When Sc_{Bi} in BiGe2SbTe5 (R3m) (sublattice concentration 1/4) is calculated with r2SCAN+rVV10, the calculated largest gap near EF is 0.222 eV and the calculated HOMO-LUMO gap is 0.222 eV.
When Li2MgSi (P-43m) is calculated with r2SCAN, the calculated largest gap near EF is 0.436 eV and the calculated HOMO-LUMO gap is 0.436 eV.
We ran HSE06@PBE on neutral v_{O} (site 6 of 8) in GaLiMo2O8 (P-1) (24 atoms/cell) and found that its calculated largest gap near EF is 2.327 eV and its calculated HOMO-LUMO gap is 2.249 eV.
We ran PBE0 on neutral v_{Li} (site 4 of 4) in Co3F8Li4O (Cm) (48 atoms/cell) and found that its calculated largest gap near EF is 1.877 eV, its calculated HOMO-LUMO gap is 1.655 eV and its max. atomic spin moment ms is 2.780 μ_B.